Computed values

According to optB88-vdW, a neutral V vacancy (site 3 of 5) in V12Al3Ge in Pmmm (32-atom cell) has a DOS within ~0.4 eV of EF of 1.336 states/eV per atom. At the HSE06 hybrid DFT level, neutral V_{Ga} (site 4 of 4) in Al3Ga4AsSb6 in P1 (calculated in a cell of 42 atoms) (remark: doubtful: a hybrid seldom loses a moment, so this one has probably kept a false state from its start) shows a calculated HOMO-LUMO energy gap ΔEHL of 0.000 eV, a total magnetization of the cell of 0.000 μB and a highest spin magnetic moment among all atomic sites of 0.005 μB. At the HSE06 hybrid DFT level, B_{Al} in tungsten aluminum oxide (WAlO4) in C2/m (1 of 8 replaced) (remark: doubtful: the cells may differ in a second way, such as a distortion that only some of them made, so their differences needn't come from the stated change) shows a calculated width of the largest electronic gap close to EF of 2.031 eV and a calculated HOMO-LUMO energy gap ΔEHL of 2.031 eV. According to r²SCAN+D3(BJ), Sb_{Se} (site 2 of 3) in Zn4Cd2S3Se3 in Pm (1 of 6 replaced) (remark: doubtful) has a total magnetization of the cell of 0.333 μB and a highest spin magnetic moment among all atomic sites of 0.088 μB.